Ni2Al3 (P-3m1, #164), Ti diffusing by the vacancy mechanism, on Al's site, paired with a vacancy of Al, rich limits set by the pure elements or spontaneous vacancies, ignoring other compounds
functional: RPBE on r2SCAN geometries
remark: the same calculation in r2SCAN missed its lab check; an upper bound; diffusion in real samples may be far faster
Ni-rich activation energy for diffusion via equilibrium vacancies: 2.38 eV
Al-rich activation energy for diffusion via equilibrium vacancies: 3.37 eV

Ru2Al3 (I4/mmm), Ag migration by the vacancy mechanism, on Ru's site, paired with a vacancy of Ru, rich limits set by the pure elements or spontaneous vacancies, ignoring other compounds
functional: optB86b-vdW on r2SCAN geometries
remark: the same calculation in r2SCAN missed its lab check; an upper bound; diffusion in real samples may be far faster
Ru-rich activation energy for diffusion via equilibrium vacancies: 5.35 eV
Al-rich activation energy for diffusion via equilibrium vacancies: 3.68 eV